Simulation summary

Calculations on Sc2InAlN4 (space group R3m) (+0.75% (0001) biaxial strain) with r2SCAN yield a lattice constant a of 3.168 Å, a lattice constant c of 30.65 Å, a density of 5.380 g/cm³, a mean distance to the nearest neighbour of 2.205 Å, a shortest distance from N to its first shell of neighbours of 2.130 Å and a longest distance from N to its first shell of neighbours of 2.324 Å.